Q: What does LAK ΔSCF on r2SCAN geometries give for a Ga atom (with a share of the trapped electrons; neighbours O at 1.95, 1.97, 1.99 and 2.04 Å; nearest metal Ga at 2.44 Å; 2.59 Å from the defect) at interstitial H (charge -1; as a hydroxyl; nearest metals Ga at 2.4 Å, Ga at 2.6 Å, Ga at 3.0 Å, Ga at 3.4 Å and Ga at 3.4 Å) in a-Ga2O3 (remark: not checked against measurements; a learned potential made the glass; metals trap two of the electrons; includes a lasting rearrangement of the glass; without the cell's charged background, about 0.2 eV higher per unit of positive charge)?
A: The Ga 2p binding energy relative to the average for gallium in the defect-free film is -0.30 eV.